Q: What does DFT-r2SCAN give for LaB2C2 [P4/mbm, #127]?
A: The enthalpy of formation is -0.52 eV per atom.

Task: estimate the r²SCAN+D4 result for AsF3 (arsenic(III) fluoride) [R3c, #161].
Answer: computed band gap 6.03 eV

Q: What does DFT-r2SCAN give for MoFeP [Pnma, #62]?
A: The enthalpy of formation is -0.46 eV per atom.

Task: estimate the DFT-r2SCAN result for GdReO4Cl2 [C2/m, #12].
Answer: enthalpy of formation -2.22 eV per atom

Q: What does r²SCAN+U give for Mn2HF3 [P2_1, #4]?
A: The enthalpy of formation is -2.19 eV per atom.

Task: estimate the DFT-r2SCAN result for Cu3ScO6 [R-3m].
Answer: computed E_g^dir 1.09 eV

Q: What does r²SCAN+rVV10 give for BaPo2 [I4/mcm, #140]?
A: The computed E_g^dir is 1.07 eV.

Q: What does DFT-r2SCAN give for orthorhombic AgTaO3 [Cmcm]?
A: The net spin moment is 0.00 μB/atom.